{"compound": "Zn2Al3CrO8", "space_group": "R-3m", "system": "(01-15) face", "method": "r²SCAN", "remark": "may be polar", "surface formation energy [J/m²]": 1.97}
{"compound": "chalcopyrite zinc silicon phosphide", "system": "(100) face", "method": "r²SCAN", "surface formation energy [J/m²]": 1.13}
{"compound": "Sr2InRuO6", "space_group": "C2/m", "system": "(31-1) face", "method": "r²SCAN", "surface formation energy [J/m²]": 1.25}
{"compound": "Y2CdIn", "space_group": "Fm-3m", "system": "(100) face", "method": "r²SCAN", "surface formation energy [J/m²]": 1.27}
{"compound": "MgAl2SiN4", "space_group": "I-42m", "system": "(103) face", "method": "r²SCAN+rVV10", "surface formation energy [J/m²]": 3.10}
{"compound": "TbAl4", "space_group": "Imma", "system": "(103) face", "method": "r²SCAN", "surface formation energy [J/m²]": 1.26}
{"compound": "hexagonal tungsten carbide", "space_group": "P-6m2", "system": "(30-31) face", "expt.": "WC (P-6m2): mean surface energy 2.8 J/m²", "method": "r²SCAN", "surface formation energy [J/m²]": 4.00}
{"compound": "Ti7Ta8SnC16", "space_group": "P-1", "system": "(01-3) surface", "method": "r²SCAN", "surface formation energy [J/m²]": 1.59}
{"compound": "Zr3Fe4Si4", "space_group": "Immm", "system": "(121) face", "method": "r²SCAN+rVV10", "surface formation energy [J/m²]": 2.14}
{"compound": "MnFe3O5", "space_group": "Cmcm", "system": "(130) face", "method": "r²SCAN+U+rVV10", "surface formation energy [J/m²]": 1.27}
{"compound": "Laves phase Ti2Ni3Si", "system": "(0001) face, spin-restricted", "method": "PBEsol", "surface formation energy [J/m²]": 2.38}
{"compound": "RbLa2Se3", "space_group": "P6_3/mmc", "system": "(0001) face", "method": "r²SCAN", "surface formation energy [J/m²]": 0.43}
{"compound": "CuGe2As3", "space_group": "Cc", "system": "(101) face", "method": "r²SCAN", "surface formation energy [J/m²]": 0.69}
{"compound": "Zn15PbGe16As8P24", "space_group": "P1", "system": "(001) face", "method": "r²SCAN", "remark": "may be polar", "surface formation energy [J/m²]": 0.81}
{"compound": "HoP", "space_group": "Fm-3m", "system": "(100) surface", "method": "r²SCAN+rVV10", "surface formation energy [J/m²]": 1.02}
{"compound": "strontium gallium tantalate", "space_group": "I4/m", "system": "(110) face", "method": "r²SCAN", "surface formation energy [J/m²]": 1.38}
{"compound": "aluminum monosulfide", "space_group": "R3m", "system": "(0001) face", "method": "r²SCAN+rVV10", "surface formation energy [J/m²]": 0.12}
{"compound": "NiAs-type vanadium phosphide", "system": "(10-11) face", "method": "PBEsol", "surface formation energy [J/m²]": 2.35}
{"compound": "defect chalcopyrite cadmium gallium selenide", "system": "(101) face", "method": "r²SCAN+rVV10", "surface formation energy [J/m²]": 0.59}
{"compound": "Zr3CuO", "space_group": "Cmcm", "system": "(130) face", "method": "r²SCAN+rVV10", "surface formation energy [J/m²]": 1.90}
{"compound": "YPtZn", "space_group": "Pnma", "system": "(210) face", "method": "r²SCAN", "surface formation energy [J/m²]": 1.16}
{"compound": "Pb16Zn4Ti4Nb7AsO48", "space_group": "Cm", "system": "(010) face", "method": "r²SCAN", "surface formation energy [J/m²]": 0.79}
{"compound": "Ni2V4O9", "space_group": "P-1", "system": "(10-2) face", "method": "r²SCAN", "surface formation energy [J/m²]": 1.22}
{"compound": "Ti4CN2", "space_group": "Cmcm", "system": "(023) face", "method": "r²SCAN+rVV10", "surface formation energy [J/m²]": 2.37}